Computed values

* ordered W0.25Mo0.75SeTe (space group Imm2), (010) biaxial strain, ε = +0.75%: rVV10 calculated smallest direct gap 0.945 eV
* HfSSe (space group P21/m), -0.8% uniaxial strain along [001]: r2SCAN+rVV10 lowest optical phonon at the zone centre (negative if imaginary) 59.99 cm⁻¹